{"compound": "(111) MgO/BeO superlattice in the rock-salt structure", "system": "1+1 cation planes per period, relaxed, R3 (#146), axes of the pseudocubic cell with a ≤ b ≤ c", "method": "PBEsol on r2SCAN+rVV10 geometries", "remark": "this method missed its lab check; the rock-salt cell is probably only metastable; the structure is a saddle, not a minimum", "a-axis high-frequency permittivity ε_∞": 3.39, "bb component of the electronic dielectric tensor": 3.39, "high-frequency dielectric constant along c": 3.39}
{"compound": "16-formula-unit anatase TiO2 cell containing 1 substitutional Bi_Ti and 1 interstitial H_i", "system": "lowest-energy configuration found, zero stress, space group Pm, axes of the ideal anatase cell with a ≤ b", "method": "PBEsol on r2SCAN+rVV10 geometries", "remark": "this method missed its lab check", "a-axis high-frequency permittivity ε_∞": 6.72, "bb component of the electronic dielectric tensor": 6.56, "high-frequency dielectric constant along c": 6.13}